When the strontium ruthenium boride Sr2Ru7B8 (space group P42/m, no. 84) is calculated with r2SCAN, the intraband plasma frequency is 2.01 eV, the root mean square (RMS) electron velocity on the Fermi surface is 2.60 ×10⁵ m/s, the ρλ is 34.6 ×10⁻¹⁶ Ω m², the smallest principal plasma frequency is 1.80 eV, the ħω_p (max) is 2.39 eV and the resistivity scaling figure of merit ρλ for the best axis is 26.1 ×10⁻¹⁶ Ω m².

When TiIr6Zn5 (space group Cmmm) is calculated with r2SCAN, the intraband plasma frequency is 5.75 eV, the root mean square (RMS) electron velocity on the Fermi surface is 6.85 ×10⁵ m/s, the ρλ is 10.7 ×10⁻¹⁶ Ω m², the smallest principal plasma frequency is 5.47 eV, the ħω_p (max) is 6.26 eV and the resistivity scaling figure of merit ρλ for the best axis is 9.46 ×10⁻¹⁶ Ω m².

We ran r2SCAN on the barium calcium zinc silicide BaCaZn2Si2 (space group P-3m1, no. 164) and found that its intraband plasma frequency is 1.89 eV, its root mean square (RMS) electron velocity on the Fermi surface is 3.97 ×10⁵ m/s, its ρλ is 62.6 ×10⁻¹⁶ Ω m², its smallest principal plasma frequency is 1.00 eV, its ħω_p (max) is 2.20 eV and its resistivity scaling figure of merit ρλ for the best axis is 47.8 ×10⁻¹⁶ Ω m².

We ran r2SCAN+rVV10 on the La-Ga-Bi compound La8GaBi5 (space group I-4, no. 82) and found that its intraband plasma frequency is 1.34 eV, its root mean square (RMS) electron velocity on the Fermi surface is 1.80 ×10⁵ m/s, its ρλ is 54.6 ×10⁻¹⁶ Ω m², its smallest principal plasma frequency is 1.17 eV, its ħω_p (max) is 1.41 eV and its resistivity scaling figure of merit ρλ for the best axis is 49.3 ×10⁻¹⁶ Ω m².